Calculated properties

LuAg2In (I4/mmm, tetragonal) by OFR2 => E_f -0.34 eV atom⁻¹